NbSiO4 [#141] / r2SCAN meta-GGA / electron effective mass for density of states calculations: 5.5 m_0 / Nc at room temperature: 3.2e+20 cm^-3 / energy difference from the first conduction band to the next with the same spin: 0.00 eV / hole effective mass mh*: 1.7 m_0 / m*_DOS,h: 1.7 m_0 / effective density of states at the valence band edge at room temperature: 5.7e+19 cm^-3
Cs3CaSn2F9 [#164] / r2SCAN meta-GGA / electron effective mass for density of states calculations: 2.3 m_0 / Nc at room temperature: 8.6e+19 cm^-3 / energy difference between the first and second conduction bands: 0.00 eV / hole effective mass mh*: 1.0 m_0 / m*_DOS,h: 0.98 m_0 / effective density of states at the valence band edge at room temperature: 2.4e+19 cm^-3
Mn2O(PO4) [#15] / r²SCAN+U / electron effective mass for density of states calculations: 6.0 m_0 / Nc at room temperature: 3.7e+20 cm^-3 / energy difference from the first conduction band to the next with the same spin: 0.19 eV / hole effective mass mh*: 13 m_0 / m*_DOS,h: 12 m_0 / effective density of states at the valence band edge at room temperature: 1.1e+21 cm^-3
Tl2CeP2S7 [P21/c] / r²SCAN+rVV10 / electron effective mass for density of states calculations: 7.0 m_0 / Nc at room temperature: 4.7e+20 cm^-3 / energy difference from the first conduction band to the next with the same spin: 0.00 eV / exchange splitting between the conduction band minima of the two spin channels: 0.39 eV / m*_DOS,h: 15 m_0 / effective density of states at the valence band edge at room temperature: 1.5e+21 cm^-3
Ba2CuO3 [Immm] / r2SCAN meta-GGA / electron effective mass for density of states calculations: 5.0 m_0 / Nc at room temperature: 2.8e+20 cm^-3 / energy difference from the first conduction band to the next with the same spin: 0.90 eV / hole effective mass mh*: 0.67 m_0 / m*_DOS,h: 2.7 m_0 / effective density of states at the valence band edge at room temperature: 1.1e+20 cm^-3
CaAgCl4 [#109] / r²SCAN+rVV10 / electron effective mass for density of states calculations: 9.1 m_0 / Nc at room temperature: 6.9e+20 cm^-3 / energy difference from the first conduction band to the next with the same spin: 0.00 eV / exchange splitting between the conduction band minima of the two spin channels: 4.08 eV / hole effective mass mh*: 2.7 m_0 / m*_DOS,h: 5.0 m_0
RbGdFeO3 [#11] / r²SCAN+U / electron effective mass for density of states calculations: 0.56 m_0 / Nc at room temperature: 1e+19 cm^-3 / energy difference from the first conduction band to the next with the same spin: 0.09 eV / hole effective mass mh*: 4.2 m_0 / m*_DOS,h: 6.5 m_0 / effective density of states at the valence band edge at room temperature: 4.2e+20 cm^-3
Eu2SiSe4 [#11] / r²SCAN+rVV10 / electron effective mass for density of states calculations: 0.31 m_0 / Nc at room temperature: 4.4e+18 cm^-3 / energy difference from the first conduction band to the next with the same spin: 0.36 eV / exchange splitting between the conduction band minima of the two spin channels: 0.46 eV / m*_DOS,h: 12 m_0 / effective density of states at the valence band edge at room temperature: 1.1e+21 cm^-3
CsUVBr6 [#149] / r²SCAN+U+rVV10 / electron effective mass for density of states calculations: 8.2 m_0 / Nc at room temperature: 5.9e+20 cm^-3 / energy difference from the first conduction band to the next with the same spin: 0.07 eV / exchange splitting between the conduction band minima of the two spin channels: 0.67 eV / m*_DOS,h: 33 m_0 / effective density of states at the valence band edge at room temperature: 4.8e+21 cm^-3
C10H8N2O8 [#14] / r²SCAN+rVV10 / electron effective mass for density of states calculations: 1.9 m_0 / Nc at room temperature: 6.8e+19 cm^-3 / energy difference between the first and second conduction bands: 0.09 eV / hole effective mass mh*: 8.1 m_0 / m*_DOS,h: 10 m_0 / effective density of states at the valence band edge at room temperature: 8.3e+20 cm^-3
RbZnAuSe2 [Cmme] / r²SCAN+rVV10 / electron effective mass for density of states calculations: 0.38 m_0 / Nc at room temperature: 5.9e+18 cm^-3 / energy difference between the first and second conduction bands: 0.37 eV / hole effective mass mh*: 0.54 m_0 / m*_DOS,h: 1.4 m_0 / effective density of states at the valence band edge at room temperature: 4.3e+19 cm^-3
Tl2GeOS2 [#2] / r²SCAN+rVV10 / electron effective mass for density of states calculations: 1.6 m_0 / Nc at room temperature: 5.1e+19 cm^-3 / energy difference between the first and second conduction bands: 0.14 eV / hole effective mass mh*: 1.1 m_0 / m*_DOS,h: 1.2 m_0 / effective density of states at the valence band edge at room temperature: 3.4e+19 cm^-3
gallium germanium telluride (GaGeTe) [#166] / r²SCAN+rVV10 / electron effective mass for density of states calculations: 0.86 m_0 / Nc at room temperature: 2e+19 cm^-3 / energy difference between the first and second conduction bands: 0.59 eV / hole effective mass mh*: 0.23 m_0 / m*_DOS,h: 0.36 m_0 / effective density of states at the valence band edge at room temperature: 5.4e+18 cm^-3
Eu2Nb2O7 [C2/m] / r2SCAN meta-GGA / electron effective mass for density of states calculations: 2.6 m_0 / Nc at room temperature: 1.1e+20 cm^-3 / energy difference from the first conduction band to the next with the same spin: 0.22 eV / exchange splitting between the conduction band minima of the two spin channels: 0.26 eV / hole effective mass mh*: 26 m_0 / m*_DOS,h: 13 m_0
Mg4SnSi [#166] / r2SCAN meta-GGA / electron effective mass for density of states calculations: 0.81 m_0 / Nc at room temperature: 1.8e+19 cm^-3 / energy difference between the first and second conduction bands: 0.08 eV / hole effective mass mh*: 0.31 m_0 / m*_DOS,h: 0.85 m_0 / effective density of states at the valence band edge at room temperature: 2e+19 cm^-3
NaCuO2 [C2/m] / r2SCAN meta-GGA / electron effective mass for density of states calculations: 2.0 m_0 / Nc at room temperature: 7.3e+19 cm^-3 / hole effective mass mh*: 3.1 m_0 / m*_DOS,h: 5.5 m_0 / effective density of states at the valence band edge at room temperature: 3.2e+20 cm^-3 / energy offset between the first and second valence bands: 0.88 eV